DD-PBE0 predicts that F on O's site in amorphous In-Ga-Zn oxide (In:Ga:Zn = 2:1:3) (at an O site originally bonded to Ga at 1.78 Å, Zn at 1.88 Å, Zn at 1.97 Å) (remark: a learned potential made the glass; not checked against measurements; one site in one model) has a transition level below conduction band (+1/-1) of -0.35 eV.